Simulation summary

crystal	symmetry	system	method	electron effective mass [mₑ]
ordered Mg0.5Zn0.5Sn2O5	Amm2	+2% biaxial strain parallel to (001), zero out-of-plane strain	GGA-PBEsol	0.23
ordered Cd0.2Mg0.8O	I-4m2	(001)-plane biaxial strain: -0.8%	DFT-LDA	0.34
HfSiC2	P3m1	-	AM05	0.80
K2TaPO6	Fm-3m	-	GGA-PBEsol	0.71
Ca2HfSnO6	Fm-3m	-	GGA-PBE	0.36
Mg2ZnO3	C2/m	(001)-plane biaxial strain: -0.75%	GGA-PBE	0.29
tetragonal Ruddlesden-Popper Sr3Hf2O7	I4/mmm	at p = 6 GPa	r²SCAN	0.50
GaAlO3	Cm	(010)-plane biaxial strain: -3%	DFT-LDA	0.32